Calculated properties

According to r2SCAN+rVV10, C13H15IO4 in P1 has a conduction-band effective mass of 1.90 m₀. According to r2SCAN+rVV10 shifted to the HSE06 gap, ordered Cs0.5Na0.5TlBr4 in I-4 has a calculated absorption onset relative to the band gap of 0.04 eV, a direct absorption edge (α = 10 μm⁻¹) of 3.10 eV, an absorption coefficient at 589 nm from direct transitions of 0.00 per μm and a photovoltaic efficiency limit of a 0.5 μm film from direct optical transitions of 9.1 %.